Computed values

PBE gives Lu4Ti3O12 (space group R-3) a lowest optical phonon at the zone centre (negative if imaginary) of 45.45 cm⁻¹.
PBE+D3(BJ) predicts that NbWV2S8 (space group P-6m2) (spins ferromagnetic) has a volume of 17.3 Å³/atom.